Calculated properties

Q: What does PBE+D3 give for a substitutional S impurity at the N site (S_N) (site 1 of 4) in Mg2GeSiN4 in Pc (1 in 16) (remark: doubtful: it includes the strain energy of another functional's geometry)?
A: The ΔE_sub is 3.01 eV.